Calculated properties

Task: estimate the HSE06 result for an In dangling bond (backed by two As and one O) with added H near the interface of HfO2 on In-terminated InAs(001) (0.2 Å beneath interface 1 in InAs, upper cation-terminated (001) InAs–HfO2 interface) (remark: one site in one model; shallow levels aren't counted; a lower structure may be missing).
Answer: stable charge state q for EF anywhere in the InAs band gap 0.00 e